{"formula": "Ru3RhAl4", "sg": "No. 139", "case": "neutral Al-on-Ru antisite defect (site 1 of 2), pure-element reservoirs, 40-atom supercell", "xc": "PBEsol", "defect formation enthalpy ΔHf [eV]": 0.3}